Calculations on Pb-site Ga (Ga$_{\mathrm{Pb}}$) in In$_2$PbCl$_2$Br$_2$ in P-1 (substitution level 1/5) with r2SCAN+rVV10 yield a substitution energy of 0.99 eV.
Calculations on Al-site Ge (Ge$_{\mathrm{Al}}$) in CsCl-type cobalt aluminide (substitution level 1/16) with DFT-PBEsol yield a substitution energy of 0.80 eV.
Calculations on Ba-site Sr (Sr$_{\mathrm{Ba}}$) (site 2 of 2) in Ba$_3$Hf$_2$BiO$_9$ in P-3 (substitution level 1/9) with DFT-PBEsol yield a substitution energy of 0.26 eV.
Calculations on Pd-site Mo (Mo$_{\mathrm{Pd}}$) in L12 Pd$_3$Sn (substitution level 1/24) with DFT-r2SCAN yield a substitution energy of 2.14 eV.
With MACE-MPA-0 (machine-learned potential), we obtain for Ag-site Zn (Zn$_{\mathrm{Ag}}$) (next to 12 Ag) in Ag$_3$Cu$_2$ in P4/mmm (substitution level 1/24) a substitution energy of -0.10 eV.
Calculations on Pd-site Nb (Nb$_{\mathrm{Pd}}$) in delafossite PdCoO$_2$ (substitution level 1/7) with DFT-HSE06 (remark: doubtful: it includes the strain energy of another functional's geometry) yield a substitution energy of -1.44 eV.
With SOGGA11, we obtain for C-site N (N$_{\mathrm{C}}$) (next to 6 Hf) in Hf$_2$Ti$_3$Al$_2$C$_3$ in R3m (substitution level 1/12) (remark: doubtful: it includes the strain energy of another functional's geometry) a substitution energy of -1.50 eV.
Calculations on Br substituting for I in Na2TcI6 in R-3 (1 in 24) with rVV10 yield a substitution energy of -0.34 eV.